HCp adsorbed on the ruthenium (10-15) surface by rev-vdW-DF2 (remark: this method missed its lab check on binding energies) → harmonic free energy of adsorption at 10 Pa (200 °C) -1.50 eV, harmonic free energy of adsorption at 10 Pa (300 °C) -1.23 eV, harmonic free energy of adsorption at 10 Pa (400 °C) -0.96 eV
Co monomer on Cu(100) with a quarter of the first-layer atoms replaced by In by r2SCAN+rVV10 (remark: the adatom is metastable, as it's lower once it enters or rearranges the surface; the added element's arrangement is assumed) → distance to the nearest Cu atom (at its lowest site) 2.36 Å, height above the clean surface's outermost atom (at its lowest site) 1.15 Å, Bader charge (at its lowest site) 0.13 e, magnitude of its Hirshfeld spin moment (at its lowest site) 2.07 μB